According to phonons at Γ and the response to a field (r²SCAN), Sr4Bi2Te (space group I-42d) (temperature: 600, bands: hse06, carriers: electrons, doping: 19) has an ε_static as supplied to AMSET of 17.5 and an effective PO phonon energy ħω_PO of 16 meV.
According to phonons at Γ and the response to a field (r²SCAN), orthorhombic InAuZn2Te4 (space group Pmn21) has an ε_static as supplied to AMSET of 12.7 and an effective PO phonon energy ħω_PO of 19 meV.
At the phonons at Γ and the response to a field (r²SCAN+rVV10) level, tetragonal ordered AgIn0.5Ga0.5Te2 (space group I-4) (temperature: 900, bands: hse06, carriers: electrons, doping: 19) shows an ε_static as supplied to AMSET of 12.1 and an effective PO phonon energy ħω_PO of 21 meV.
At the phonons at Γ and the response to a field (r²SCAN) level, hexagonal K3Sb7O9S3 (space group P63) shows an ε_static as supplied to AMSET of 17.3 and an effective PO phonon energy ħω_PO of 23 meV.
According to phonons at Γ and the response to a field (r²SCAN+rVV10), tetragonal CdAg2GeTe4 (space group I-4) (temperature: 300, bands: hse06, carriers: electrons, doping: 19) has an ε_static as supplied to AMSET of 13.9 and an effective PO phonon energy ħω_PO of 16 meV.
At the phonons at Γ and the response to a field (r²SCAN+rVV10) level, trigonal GeSiTe3 (space group P-3) (temperature: 600, bands: hse06, carriers: electrons, doping: 19) shows an ε_static as supplied to AMSET of 10.3 and an effective PO phonon energy ħω_PO of 30 meV.
At the phonons at Γ and the response to a field (r²SCAN) level, CuAu-ordered Ga2AsP (space group P-4m2) shows an ε_static as supplied to AMSET of 12.3 and an effective PO phonon energy ħω_PO of 42 meV.
At the phonons at Γ and the response to a field (r²SCAN+rVV10) level, rhombohedral ordered HgW1.5Mo0.5Se3S (space group R-3m) shows an ε_static as supplied to AMSET of 13.3 and an effective PO phonon energy ħω_PO of 6 meV.
At the phonons at Γ and the response to a field (r²SCAN+rVV10) level, cubic Au3La3Sb4 (space group I-43d) (temperature: 600, bands: hse06, carriers: holes, doping: 19) shows an ε_static as supplied to AMSET of 27.9 and an effective PO phonon energy ħω_PO of 14 meV.
At the phonons at Γ and the response to a field (r²SCAN+U) level, orthorhombic NiBaO2 (space group Cmcm) (temperature: 600, bands: hse06, carriers: holes, doping: 19) shows an ε_static as supplied to AMSET of 32.7 and an effective PO phonon energy ħω_PO of 29 meV.
According to phonons at Γ and the response to a field (r²SCAN), rhombohedral Bi2SnMg4Ba (space group R-3m) (temperature: 900, bands: hse06, carriers: electrons, doping: 19) has an ε_static as supplied to AMSET of 18.4 and an effective PO phonon energy ħω_PO of 21 meV.
At the phonons at Γ and the response to a field (r²SCAN) level, orthorhombic PtI2 (space group Pnnm) (temperature: 900, bands: hse06, carriers: electrons, doping: 19) shows an ε_static as supplied to AMSET of 6.3 and an effective PO phonon energy ħω_PO of 5 meV.
According to phonons at Γ and the response to a field (r²SCAN), orthorhombic InNbCs4P4 (space group P21212) (temperature: 900, bands: hse06, carriers: holes, doping: 19) has an ε_static as supplied to AMSET of 10.9 and an effective PO phonon energy ħω_PO of 15 meV.
According to phonons at Γ and the response to a field (r²SCAN), trirutile ZnSb2O6 has an ε_static as supplied to AMSET of 11.7 and an effective PO phonon energy ħω_PO of 64 meV.
At the phonons at Γ and the response to a field (r²SCAN+rVV10) level, orthorhombic BiAgNa2 (space group Cmcm) (temperature: 600, bands: hse06, carriers: electrons, doping: 19) shows an ε_static as supplied to AMSET of 18.5 and an effective PO phonon energy ħω_PO of 18 meV.
At the phonons at Γ and the response to a field (r²SCAN) level, MgZnAsI (space group P-3m1) (temperature: 900, bands: hse06, carriers: electrons, doping: 19) shows an ε_static as supplied to AMSET of 14.8 and an effective PO phonon energy ħω_PO of 30 meV.
At the phonons at Γ and the response to a field (r²SCAN) level, Ag4MgCdGe2Te8 (space group P-4) (temperature: 900, bands: hse06, carriers: holes, doping: 19) shows an ε_static as supplied to AMSET of 12.9 and an effective PO phonon energy ħω_PO of 18 meV.
At the phonons at Γ and the response to a field (r²SCAN) level, monoclinic ordered ZnSnAs0.5P1.5 (space group C2) shows an ε_static as supplied to AMSET of 13.5 and an effective PO phonon energy ħω_PO of 38 meV.
At the phonons at Γ and the response to a field (r²SCAN+rVV10) level, Na2MgSi (space group P63/mmc) (temperature: 600, bands: hse06, carriers: holes, doping: 19) shows an ε_static as supplied to AMSET of 19.3 and an effective PO phonon energy ħω_PO of 31 meV.
At the phonons at Γ and the response to a field (r²SCAN+rVV10) level, orthorhombic Cd2HgTe3 (space group Cmc21) (temperature: 600, bands: hse06, carriers: holes, doping: 19) shows an ε_static as supplied to AMSET of 12.9 and an effective PO phonon energy ħω_PO of 15 meV.
At the phonons at Γ and the response to a field (r²SCAN+rVV10) level, rhombohedral SnInAsSe (space group R3m) (temperature: 300, bands: hse06, carriers: electrons, doping: 19) shows an ε_static as supplied to AMSET of 12.2 and an effective PO phonon energy ħω_PO of 24 meV.
According to phonons at Γ and the response to a field (r²SCAN+rVV10), rhombohedral Sn3Co4LaSb9 (space group R3) (temperature: 600, bands: hse06, carriers: electrons, doping: 19) has an ε_static as supplied to AMSET of 55.1 and an effective PO phonon energy ħω_PO of 16 meV.
At the phonons at Γ and the response to a field (r²SCAN) level, AgInSiTe4 (space group I-4) (temperature: 900, bands: hse06, carriers: electrons, doping: 19) shows an ε_static as supplied to AMSET of 11.6 and an effective PO phonon energy ħω_PO of 19 meV.
At the phonons at Γ and the response to a field (r²SCAN) level, tetragonal ordered Cu2Cd0.5Zn0.5O4 (space group I-4) (temperature: 900, bands: hse06, carriers: electrons, doping: 19) shows an ε_static as supplied to AMSET of 17.5 and an effective PO phonon energy ħω_PO of 27 meV.